Calculated properties

Compound & Case & Theory & Remark & Change in n-type Schottky barrier height, ΔSBH_n (positive with rising EWF) [eV] \\
\hline
Cl on N's site in a stack of amorphous HfO2 between TiN(001) electrodes & in the electrode's outer plane at interface 1, at a site bonded to 5 Ti, 8.6×10¹³ per cm² & r²SCAN & one site in one model; only its sign was checked against measurements & -0.03 \\